Relaxed structures from a DFT study of the reaction Ge* + 2 Al(CH3)3(g) → [2 Al in Ge's place, with 2 CH3 adsorbed]* + Ge(CH3)4(g) at a top Ge atom (originally bonded to 5 O) on bare rutile GeO2(110)

They can include metastable forms and reference structures, such as a clean host or a free molecule. Learned potentials proposed many of the starting structures, and made any amorphous part.

A slab (Al2C2Ge63H6O128), relaxed in r2SCAN+rVV10 with the first 96 atoms held:
201
Lattice="13.0533 0 0 -5.9274 10.9367 0 0 0 32.5" pbc="T T F"
O 6.525 0 6
O 9.047 1.367 6
O 11.57 2.734 6
O 1.039 4.101 6
O 3.561 5.469 6
O 6.084 6.836 6
O 8.606 8.203 6
O -1.925 9.57 6
Ge 7.786 0.684 7.066
Ge 10.309 2.051 7.066
Ge -0.222 3.418 7.066
Ge 2.3 4.785 7.066
Ge 4.822 6.152 7.066
Ge 7.345 7.519 7.066
Ge -3.186 8.886 7.066
Ge -0.664 10.253 7.066
O 11.24 0.332 7.162
O 4.332 1.034 7.163
O 0.709 1.699 7.162
O 6.855 2.402 7.163
O 3.231 3.066 7.162
O 9.377 3.769 7.163
O 5.753 4.434 7.162
O -1.154 5.136 7.163
O 8.276 5.801 7.162
O 1.369 6.503 7.163
O -2.255 7.168 7.162
O 3.891 7.87 7.163
O 0.267 8.535 7.162
O 6.414 9.237 7.163
O 2.79 9.902 7.162
O -4.117 10.604 7.163
Ge 13.052 0 7.459
Ge 2.521 1.367 7.459
Ge 5.043 2.734 7.459
Ge 7.566 4.101 7.459
Ge 10.088 5.468 7.459
Ge -0.443 6.835 7.459
Ge 2.079 8.203 7.459
Ge 4.602 9.57 7.459
O 6.525 0 8.44
O 9.047 1.367 8.44
O 11.569 2.734 8.44
O 1.038 4.101 8.44
O 3.561 5.468 8.44
O 6.083 6.835 8.44
O 8.606 8.202 8.44
O -1.925 9.569 8.44
O 13.051 0 9.256
O 2.52 1.367 9.256
O 5.043 2.734 9.256
O 7.565 4.101 9.256
O 10.087 5.468 9.256
O -0.444 6.836 9.256
O 2.079 8.203 9.256
O 4.601 9.57 9.256
Ge 6.524 0 10.282
Ge 9.046 1.367 10.282
Ge 11.569 2.734 10.282
Ge 1.038 4.101 10.282
Ge 3.56 5.468 10.282
Ge 6.083 6.835 10.282
Ge 8.605 8.202 10.282
Ge -1.926 9.569 10.282
O 4.682 0.388 10.39
O 10.889 0.978 10.391
O 7.204 1.756 10.39
O 0.358 2.345 10.391
O 9.727 3.123 10.39
O 2.88 3.713 10.391
O -0.804 4.49 10.39
O 5.403 5.08 10.391
O 1.718 5.857 10.39
O 7.925 6.447 10.391
O 4.241 7.224 10.39
O -2.606 7.814 10.391
O 6.763 8.591 10.39
O -0.083 9.181 10.391
O -3.768 9.958 10.39
O 2.439 10.548 10.391
Ge 1.259 0.683 10.512
Ge 3.781 2.051 10.512
Ge 6.304 3.418 10.512
Ge 8.826 4.785 10.512
Ge -1.705 6.152 10.512
Ge 0.818 7.519 10.512
Ge 3.34 8.886 10.512
Ge 5.862 10.253 10.512
O 13.051 0 11.677
O 2.52 1.367 11.677
O 5.043 2.734 11.677
O 7.565 4.101 11.677
O 10.087 5.468 11.677
O -0.444 6.835 11.677
O 2.079 8.202 11.677
O 4.601 9.569 11.677
O 6.521 0.015 12.248
O -1.484 2.742 12.22
O 6.08 6.832 12.242
O 9.064 1.392 12.262
O 1.015 4.093 12.267
O 3.566 5.469 12.26
O 8.593 8.2 12.261
O -1.932 9.575 12.256
Ge 7.812 0.685 13.392
Ge 2.281 4.784 13.399
Ge 4.829 6.172 13.432
Ge 7.322 7.516 13.44
Ge -3.2 8.884 13.421
Ge -0.665 10.25 13.41
O 11.215 0.374 13.534
O 4.364 0.985 13.544
O 0.692 1.743 13.541
Ge 10.366 2.078 13.471
O 3.206 3.119 13.534
Ge -0.274 3.395 13.479
O 9.389 3.733 13.545
O 5.727 4.477 13.542
O 8.242 5.859 13.54
O -2.292 7.234 13.544
O 0.231 8.595 13.527
O 2.758 9.96 13.53
Ge 2.511 1.366 13.636
O 6.879 2.354 13.569
Ge 5.032 2.735 13.572
Ge 7.573 4.115 13.575
O -1.132 5.107 13.55
O 1.397 6.454 13.551
Ge -0.45 6.84 13.646
O 3.911 7.821 13.55
Ge 2.074 8.208 13.645
O 6.443 9.18 13.555
O -4.084 10.547 13.554
Ge 13.045 0.009 13.665
Ge -2.962 5.47 13.651
Ge 4.605 9.575 13.65
O 9.042 1.369 14.663
O 11.562 2.743 14.681
O 1.054 4.101 14.671
O 3.576 5.444 14.677
O 6.077 6.808 14.677
O 8.605 8.196 14.687
O -1.924 9.584 14.683
O 0.6 10.935 14.66
O 0.012 0.006 15.511
O 2.529 1.389 15.499
O 5.012 2.741 15.47
O 7.564 4.131 15.472
O 10.065 5.498 15.506
O -0.455 6.863 15.498
O 2.044 8.234 15.49
O 4.589 9.592 15.495
Ge 9.111 1.355 16.435
Ge 1.005 4.097 16.448
Ge 0.611 10.891 16.441
Ge 6.387 3.26 16.535
Ge 3.522 5.539 16.456
Al 6.063 6.905 16.461
Ge 8.58 8.195 16.484
Ge -1.957 9.596 16.475
O 7.238 1.676 16.709
O 4.242 7.191 16.716
O 4.736 0.39 16.776
O 10.852 1.039 16.789
Ge 3.732 2.07 16.834
O 0.368 2.431 16.816
O 9.636 3.078 16.837
O 2.87 3.793 16.793
O -0.769 4.473 16.766
Ge 8.831 4.85 16.836
O 1.724 5.802 16.766
O 7.872 6.487 16.803
O -2.653 7.883 16.79
O 6.811 8.557 16.779
O -0.149 9.254 16.791
O -3.742 9.929 16.784
O 2.407 10.616 16.788
Ge 1.239 0.719 16.875
Ge -1.697 6.154 16.865
Ge 0.801 7.527 16.863
Ge 3.35 8.867 16.86
Ge 5.88 10.247 16.867
O 5.323 5.168 16.973
Ge 11.552 2.764 17.223
O 5.129 2.826 17.921
O 7.378 4.092 17.929
O -0.46 6.866 17.949
O 2.059 8.217 17.931
O 4.609 9.554 17.936
O -0.016 0.05 17.957
O 2.551 1.375 17.958
O 10.087 5.444 17.957
Al 5.731 4.389 18.638
C 11.552 2.766 19.148
H -0.682 2.132 19.481
H 10.605 2.359 19.5
H -1.39 3.791 19.494
H 4.198 5.665 20.184
C 5.212 5.261 20.26
H 5.875 6.098 20.491
H 5.228 4.581 21.114

A slab (Al2C2Ge63H6O128), relaxed in r2SCAN+rVV10 with the first 96 atoms held:
201
Lattice="13.0533 0 0 -5.9274 10.9367 0 0 0 32.5" pbc="T T F"
O 6.525 0 6
O 9.047 1.367 6
O 11.57 2.734 6
O 1.039 4.101 6
O 3.561 5.469 6
O 6.084 6.836 6
O 8.606 8.203 6
O -1.925 9.57 6
Ge 7.786 0.684 7.066
Ge 10.309 2.051 7.066
Ge -0.222 3.418 7.066
Ge 2.3 4.785 7.066
Ge 4.822 6.152 7.066
Ge 7.345 7.519 7.066
Ge -3.186 8.886 7.066
Ge -0.664 10.253 7.066
O 11.24 0.332 7.162
O 4.332 1.034 7.163
O 0.709 1.699 7.162
O 6.855 2.402 7.163
O 3.231 3.066 7.162
O 9.377 3.769 7.163
O 5.753 4.434 7.162
O -1.154 5.136 7.163
O 8.276 5.801 7.162
O 1.369 6.503 7.163
O -2.255 7.168 7.162
O 3.891 7.87 7.163
O 0.267 8.535 7.162
O 6.414 9.237 7.163
O 2.79 9.902 7.162
O -4.117 10.604 7.163
Ge 13.052 0 7.459
Ge 2.521 1.367 7.459
Ge 5.043 2.734 7.459
Ge 7.566 4.101 7.459
Ge 10.088 5.468 7.459
Ge -0.443 6.835 7.459
Ge 2.079 8.203 7.459
Ge 4.602 9.57 7.459
O 6.525 0 8.44
O 9.047 1.367 8.44
O 11.569 2.734 8.44
O 1.038 4.101 8.44
O 3.561 5.468 8.44
O 6.083 6.835 8.44
O 8.606 8.202 8.44
O -1.925 9.569 8.44
O 13.051 0 9.256
O 2.52 1.367 9.256
O 5.043 2.734 9.256
O 7.565 4.101 9.256
O 10.087 5.468 9.256
O -0.444 6.836 9.256
O 2.079 8.203 9.256
O 4.601 9.57 9.256
Ge 6.524 0 10.282
Ge 9.046 1.367 10.282
Ge 11.569 2.734 10.282
Ge 1.038 4.101 10.282
Ge 3.56 5.468 10.282
Ge 6.083 6.835 10.282
Ge 8.605 8.202 10.282
Ge -1.926 9.569 10.282
O 4.682 0.388 10.39
O 10.889 0.978 10.391
O 7.204 1.756 10.39
O 0.358 2.345 10.391
O 9.727 3.123 10.39
O 2.88 3.713 10.391
O -0.804 4.49 10.39
O 5.403 5.08 10.391
O 1.718 5.857 10.39
O 7.925 6.447 10.391
O 4.241 7.224 10.39
O -2.606 7.814 10.391
O 6.763 8.591 10.39
O -0.083 9.181 10.391
O -3.768 9.958 10.39
O 2.439 10.548 10.391
Ge 1.259 0.683 10.512
Ge 3.781 2.051 10.512
Ge 6.304 3.418 10.512
Ge 8.826 4.785 10.512
Ge -1.705 6.152 10.512
Ge 0.818 7.519 10.512
Ge 3.34 8.886 10.512
Ge 5.862 10.253 10.512
O 13.051 0 11.677
O 2.52 1.367 11.677
O 5.043 2.734 11.677
O 7.565 4.101 11.677
O 10.087 5.468 11.677
O -0.444 6.835 11.677
O 2.079 8.202 11.677
O 4.601 9.569 11.677
O 6.08 6.842 12.233
O 9.05 1.361 12.251
O 11.573 2.728 12.25
O 1.043 4.104 12.254
O 3.569 5.472 12.258
O 8.591 8.203 12.252
O -1.927 9.568 12.254
O 0.594 10.935 12.255
Ge 7.781 0.688 13.417
Ge 10.304 2.057 13.415
Ge -0.221 3.426 13.413
Ge 2.31 4.79 13.42
Ge 4.842 6.156 13.435
Ge 7.329 7.501 13.433
Ge -3.192 8.876 13.41
Ge -0.667 10.251 13.422
O 4.36 0.977 13.542
O 0.679 1.756 13.534
O 6.884 2.343 13.537
O 3.201 3.119 13.542
O 9.409 3.711 13.537
O 5.725 4.48 13.537
O -1.122 5.081 13.534
O 8.252 5.849 13.535
O 1.396 6.45 13.541
O -2.283 7.221 13.534
O 3.914 7.822 13.535
O 0.235 8.591 13.542
O 2.757 9.959 13.537
O -4.089 10.552 13.533
Ge 0.006 0.005 13.597
O 11.211 0.386 13.554
Ge 2.524 1.369 13.647
Ge 10.087 5.467 13.649
Ge -0.444 6.835 13.648
O 6.438 9.196 13.554
Ge 4.592 9.563 13.603
Ge 5.044 2.734 13.652
Ge 7.564 4.102 13.657
Ge 2.075 8.201 13.65
O 9.041 1.369 14.669
O -1.48 2.742 14.667
O 1.041 4.095 14.676
O 3.556 5.474 14.676
O 6.082 6.831 14.657
O -4.439 8.202 14.662
O -1.934 9.572 14.675
O 0.6 10.931 14.681
O 0.031 0.026 15.47
O 2.514 1.363 15.499
O 5.038 2.722 15.493
O 7.57 4.098 15.496
O -2.955 5.463 15.491
O -0.443 6.834 15.491
O 2.072 8.207 15.499
O 4.571 9.555 15.472
Ge 9.047 1.368 16.466
Ge 11.561 2.732 16.462
Ge 1.049 4.099 16.471
Ge 3.584 5.493 16.479
Al 6.086 6.83 16.458
Ge 8.583 8.181 16.46
Ge -1.935 9.573 16.471
Ge 0.607 10.933 16.479
Ge 5.891 10.206 16.598
O 10.877 1.004 16.671
O 6.792 8.556 16.67
O 4.704 0.327 16.773
O 7.237 1.685 16.776
O 0.319 2.372 16.786
O 9.767 3.049 16.803
O 2.844 3.765 16.773
O -0.757 4.421 16.768
O 5.353 5.14 16.76
O 1.755 5.804 16.772
O 7.899 6.521 16.783
O 4.273 7.195 16.779
O -2.639 7.886 16.767
O -0.111 9.24 16.773
O -3.768 9.907 16.784
O 2.445 10.588 16.787
Ge 1.272 0.687 16.86
Ge 3.78 2.053 16.87
Ge 6.27 3.464 16.868
Ge 8.802 4.836 16.879
Ge -1.702 6.153 16.859
Ge 0.82 7.518 16.87
Ge 3.345 8.836 16.866
O 2.505 1.359 17.95
O 5.041 2.717 17.941
O 7.557 4.104 17.935
O -2.945 5.457 17.934
O -0.442 6.835 17.933
O 4.714 9.623 17.919
O 7.018 10.89 17.92
O 2.078 8.22 17.956
Al 5.836 10.302 19.321
H 10.312 1.514 19.46
H 7.253 8.163 19.631
C 10.941 0.929 20.141
C 6.627 8.798 20.269
H 11.693 1.618 20.538
H 5.857 8.148 20.696
H 10.301 0.654 20.985
H 7.259 9.119 21.103

A slab (Al2C2Ge63H6O128), relaxed in r2SCAN+rVV10 with the first 96 atoms held:
201
Lattice="13.0533 0 0 -5.9274 10.9367 0 0 0 32.5" pbc="T T F"
O 6.525 0 6
O 9.047 1.367 6
O 11.57 2.734 6
O 1.039 4.101 6
O 3.561 5.469 6
O 6.084 6.836 6
O 8.606 8.203 6
O -1.925 9.57 6
Ge 7.786 0.684 7.066
Ge 10.309 2.051 7.066
Ge -0.222 3.418 7.066
Ge 2.3 4.785 7.066
Ge 4.822 6.152 7.066
Ge 7.345 7.519 7.066
Ge -3.186 8.886 7.066
Ge -0.664 10.253 7.066
O 11.24 0.332 7.162
O 4.332 1.034 7.163
O 0.709 1.699 7.162
O 6.855 2.402 7.163
O 3.231 3.066 7.162
O 9.377 3.769 7.163
O 5.753 4.434 7.162
O -1.154 5.136 7.163
O 8.276 5.801 7.162
O 1.369 6.503 7.163
O -2.255 7.168 7.162
O 3.891 7.87 7.163
O 0.267 8.535 7.162
O 6.414 9.237 7.163
O 2.79 9.902 7.162
O -4.117 10.604 7.163
Ge 13.052 0 7.459
Ge 2.521 1.367 7.459
Ge 5.043 2.734 7.459
Ge 7.566 4.101 7.459
Ge 10.088 5.468 7.459
Ge -0.443 6.835 7.459
Ge 2.079 8.203 7.459
Ge 4.602 9.57 7.459
O 6.525 0 8.44
O 9.047 1.367 8.44
O 11.569 2.734 8.44
O 1.038 4.101 8.44
O 3.561 5.468 8.44
O 6.083 6.835 8.44
O 8.606 8.202 8.44
O -1.925 9.569 8.44
O 13.051 0 9.256
O 2.52 1.367 9.256
O 5.043 2.734 9.256
O 7.565 4.101 9.256
O 10.087 5.468 9.256
O -0.444 6.836 9.256
O 2.079 8.203 9.256
O 4.601 9.57 9.256
Ge 6.524 0 10.282
Ge 9.046 1.367 10.282
Ge 11.569 2.734 10.282
Ge 1.038 4.101 10.282
Ge 3.56 5.468 10.282
Ge 6.083 6.835 10.282
Ge 8.605 8.202 10.282
Ge -1.926 9.569 10.282
O 4.682 0.388 10.39
O 10.889 0.978 10.391
O 7.204 1.756 10.39
O 0.358 2.345 10.391
O 9.727 3.123 10.39
O 2.88 3.713 10.391
O -0.804 4.49 10.39
O 5.403 5.08 10.391
O 1.718 5.857 10.39
O 7.925 6.447 10.391
O 4.241 7.224 10.39
O -2.606 7.814 10.391
O 6.763 8.591 10.39
O -0.083 9.181 10.391
O -3.768 9.958 10.39
O 2.439 10.548 10.391
Ge 1.259 0.683 10.512
Ge 3.781 2.051 10.512
Ge 6.304 3.418 10.512
Ge 8.826 4.785 10.512
Ge -1.705 6.152 10.512
Ge 0.818 7.519 10.512
Ge 3.34 8.886 10.512
Ge 5.862 10.253 10.512
O 13.051 0 11.677
O 2.52 1.367 11.677
O 5.043 2.734 11.677
O 7.565 4.101 11.677
O 10.087 5.468 11.677
O -0.444 6.835 11.677
O 2.079 8.202 11.677
O 4.601 9.569 11.677
O 9.047 1.372 12.238
O 6.073 6.852 12.231
O -1.928 9.581 12.245
O 6.547 0.019 12.262
O 11.544 2.722 12.282
O 1.031 4.106 12.256
O 3.557 5.483 12.259
O 8.59 8.216 12.252
Ge -0.242 3.415 13.412
Ge 2.299 4.793 13.419
Ge 4.836 6.16 13.433
Ge 7.329 7.499 13.424
Ge -3.185 8.884 13.404
Ge -0.647 10.267 13.393
O 11.221 0.371 13.539
Ge 7.83 0.722 13.486
O 4.356 0.988 13.547
O 0.678 1.754 13.532
Ge 10.251 2.04 13.491
O 3.191 3.126 13.529
O 5.712 4.494 13.518
O 8.247 5.864 13.52
O -2.281 7.229 13.523
O 0.235 8.589 13.533
O 2.766 9.947 13.537
O -4.095 10.555 13.544
Ge -0.003 0.01 13.572
Ge 2.522 1.375 13.632
O 6.87 2.364 13.559
Ge 5.038 2.747 13.644
O 9.4 3.736 13.56
O -1.127 5.081 13.553
Ge 10.082 5.475 13.641
O 1.395 6.455 13.554
O 3.919 7.826 13.554
Ge 2.074 8.21 13.639
O 6.439 9.19 13.576
Ge 4.586 9.578 13.588
Ge 7.558 4.109 13.655
Ge -0.446 6.839 13.65
O 9.067 1.352 14.712
O 11.587 2.697 14.705
O 1.033 4.097 14.676
O 3.553 5.482 14.684
O 6.085 6.832 14.658
O -4.434 8.202 14.662
O -1.928 9.576 14.66
O 0.596 10.915 14.66
O -0.003 0.047 15.465
O 2.505 1.385 15.488
O 4.991 2.773 15.49
O 7.513 4.176 15.485
O -2.959 5.518 15.487
O -0.446 6.849 15.501
O 2.063 8.236 15.5
O 4.577 9.601 15.492
Ge 6.534 0.011 16.437
Al 6.092 6.793 16.448
Ge 8.638 8.142 16.447
Ge 11.535 2.795 16.48
Ge 1.058 4.108 16.466
Ge 3.57 5.537 16.484
Ge -1.935 9.604 16.45
Ge 5.99 10.052 16.54
O 4.694 0.349 16.748
O 7.131 1.722 16.665
O 9.737 3.134 16.667
O 6.827 8.494 16.698
O -3.776 9.912 16.745
Ge 1.295 0.725 16.815
O 0.329 2.398 16.793
Ge 6.249 3.471 16.835
O 2.84 3.793 16.792
O -0.751 4.446 16.789
Ge 8.812 4.833 16.839
O 5.33 5.163 16.799
O 1.747 5.83 16.769
O 7.913 6.508 16.791
O 4.281 7.251 16.774
O -2.617 7.904 16.79
Ge 3.299 8.898 16.836
O -0.123 9.256 16.771
O 2.404 10.62 16.822
Ge 3.783 2.08 16.876
Ge -1.697 6.169 16.866
Ge 0.81 7.541 16.876
O 10.941 1.179 17.176
Ge 8.912 1.516 17.151
O 2.51 1.363 17.944
O 7.573 4.065 17.905
O -2.949 5.467 17.93
O -0.44 6.851 17.949
O 4.745 9.733 17.934
O 7.085 10.858 17.893
O 5.032 2.748 17.952
O 2.083 8.233 17.961
Al 11.453 0.253 18.737
C 8.724 1.537 19.081
H 7.689 1.813 19.277
H 8.909 0.549 19.506
H 9.366 2.291 19.534
C 11.562 0.831 20.565
H 11.608 1.922 20.636
H 12.491 0.447 20.993
H 10.734 0.5 21.192

A slab (Al2C2Ge63H6O128), relaxed in r2SCAN+rVV10 with the first 96 atoms held:
201
Lattice="13.0533 0 0 -5.9274 10.9367 0 0 0 32.5" pbc="T T F"
O 6.525 0 6
O 9.047 1.367 6
O 11.57 2.734 6
O 1.039 4.101 6
O 3.561 5.469 6
O 6.084 6.836 6
O 8.606 8.203 6
O -1.925 9.57 6
Ge 7.786 0.684 7.066
Ge 10.309 2.051 7.066
Ge -0.222 3.418 7.066
Ge 2.3 4.785 7.066
Ge 4.822 6.152 7.066
Ge 7.345 7.519 7.066
Ge -3.186 8.886 7.066
Ge -0.664 10.253 7.066
O 11.24 0.332 7.162
O 4.332 1.034 7.163
O 0.709 1.699 7.162
O 6.855 2.402 7.163
O 3.231 3.066 7.162
O 9.377 3.769 7.163
O 5.753 4.434 7.162
O -1.154 5.136 7.163
O 8.276 5.801 7.162
O 1.369 6.503 7.163
O -2.255 7.168 7.162
O 3.891 7.87 7.163
O 0.267 8.535 7.162
O 6.414 9.237 7.163
O 2.79 9.902 7.162
O -4.117 10.604 7.163
Ge 13.052 0 7.459
Ge 2.521 1.367 7.459
Ge 5.043 2.734 7.459
Ge 7.566 4.101 7.459
Ge 10.088 5.468 7.459
Ge -0.443 6.835 7.459
Ge 2.079 8.203 7.459
Ge 4.602 9.57 7.459
O 6.525 0 8.44
O 9.047 1.367 8.44
O 11.569 2.734 8.44
O 1.038 4.101 8.44
O 3.561 5.468 8.44
O 6.083 6.835 8.44
O 8.606 8.202 8.44
O -1.925 9.569 8.44
O 13.051 0 9.256
O 2.52 1.367 9.256
O 5.043 2.734 9.256
O 7.565 4.101 9.256
O 10.087 5.468 9.256
O -0.444 6.836 9.256
O 2.079 8.203 9.256
O 4.601 9.57 9.256
Ge 6.524 0 10.282
Ge 9.046 1.367 10.282
Ge 11.569 2.734 10.282
Ge 1.038 4.101 10.282
Ge 3.56 5.468 10.282
Ge 6.083 6.835 10.282
Ge 8.605 8.202 10.282
Ge -1.926 9.569 10.282
O 4.682 0.388 10.39
O 10.889 0.978 10.391
O 7.204 1.756 10.39
O 0.358 2.345 10.391
O 9.727 3.123 10.39
O 2.88 3.713 10.391
O -0.804 4.49 10.39
O 5.403 5.08 10.391
O 1.718 5.857 10.39
O 7.925 6.447 10.391
O 4.241 7.224 10.39
O -2.606 7.814 10.391
O 6.763 8.591 10.39
O -0.083 9.181 10.391
O -3.768 9.958 10.39
O 2.439 10.548 10.391
Ge 1.259 0.683 10.512
Ge 3.781 2.051 10.512
Ge 6.304 3.418 10.512
Ge 8.826 4.785 10.512
Ge -1.705 6.152 10.512
Ge 0.818 7.519 10.512
Ge 3.34 8.886 10.512
Ge 5.862 10.253 10.512
O 13.051 0 11.677
O 2.52 1.367 11.677
O 5.043 2.734 11.677
O 7.565 4.101 11.677
O 10.087 5.468 11.677
O -0.444 6.835 11.677
O 2.079 8.202 11.677
O 4.601 9.569 11.677
O 6.509 0.009 12.249
O 6.107 6.848 12.248
O 8.594 8.202 12.227
O 9.036 1.378 12.253
O -1.484 2.743 12.256
O 1.043 4.11 12.258
O 3.576 5.475 12.259
O -1.959 9.561 12.264
Ge 7.783 0.67 13.408
Ge 10.312 2.051 13.415
Ge -0.222 3.425 13.422
Ge 2.309 4.799 13.415
Ge 4.857 6.186 13.412
Ge -0.693 10.235 13.396
O 11.203 0.405 13.534
O 4.358 0.99 13.542
O 0.673 1.772 13.543
O 3.204 3.126 13.534
O 9.408 3.706 13.547
O 5.731 4.47 13.54
O 8.254 5.83 13.536
O -2.272 7.208 13.54
Ge 7.374 7.545 13.499
O 0.233 8.589 13.528
Ge -3.251 8.857 13.476
O 2.752 9.964 13.528
Ge 2.508 1.371 13.639
O 6.882 2.347 13.57
Ge 5.031 2.734 13.571
Ge 7.576 4.111 13.574
O -1.121 5.076 13.555
O 1.402 6.45 13.552
Ge -0.448 6.838 13.647
O 3.911 7.827 13.55
Ge 2.075 8.208 13.645
O 6.423 9.206 13.555
O -4.098 10.579 13.554
Ge 13.049 0.001 13.666
Ge -2.968 5.481 13.652
Ge 4.601 9.578 13.65
O 9.044 1.363 14.675
O 11.559 2.745 14.69
O 1.052 4.105 14.684
O 3.589 5.451 14.676
O 6.079 6.8 14.663
O 8.606 8.196 14.684
O -1.924 9.585 14.671
O 0.587 10.929 14.661
O -0.019 0.058 15.509
O 2.521 1.409 15.5
O 5.011 2.738 15.467
O 7.576 4.119 15.469
O 10.084 5.462 15.508
O -0.446 6.847 15.499
O 2.048 8.231 15.491
O 4.572 9.616 15.494
Al 6.089 6.911 16.429
Ge 0.592 10.888 16.443
Ge 9.089 1.337 16.459
Ge 11.545 2.769 16.483
Ge 6.383 3.268 16.528
Ge 1.029 4.105 16.474
Ge 3.538 5.544 16.455
Ge -1.977 9.576 16.451
O 7.239 1.679 16.708
O 4.256 7.191 16.72
O 6.775 8.556 16.741
O 4.731 0.39 16.779
O 10.868 1.07 16.807
Ge 3.736 2.063 16.838
O 0.322 2.424 16.797
O 9.686 3.09 16.796
O 2.872 3.795 16.795
O -0.791 4.455 16.778
Ge 8.809 4.895 16.836
O 1.732 5.804 16.771
O 7.831 6.462 16.836
O -2.624 7.892 16.791
O -0.153 9.251 16.783
O -3.715 9.965 16.786
O 2.394 10.614 16.8
Ge 1.259 0.682 16.877
Ge -1.723 6.204 16.872
Ge 0.8 7.532 16.863
Ge 3.355 8.863 16.861
Ge 5.904 10.202 16.863
O 5.329 5.153 16.96
Ge 8.558 8.212 17.2
O 5.13 2.824 17.92
O 7.393 4.06 17.926
O 2.063 8.215 17.931
O 4.591 9.593 17.935
O 0.009 0.001 17.956
O 2.523 1.424 17.961
O 10.067 5.479 17.959
O -0.438 6.832 17.95
Al 5.748 4.386 18.634
C 8.587 8.237 19.127
H 9.062 7.32 19.473
H 7.56 8.31 19.485
H -3.911 9.109 19.466
H 4.255 5.723 20.17
C 5.242 5.261 20.258
H 5.946 6.054 20.522
H 5.202 4.562 21.096
